Calculated properties

With r2SCAN+rVV10, we obtain for the (10-12) facet of KCoS2 (potassium cobalt sulfide) (P63/mmc) (NM calculation) a surface formation energy of 0.66 J/m^2.
Calculations on BaO2H2 (101) (C2) with r2SCAN+rVV10 yield a surface formation energy of 0.22 J/m^2.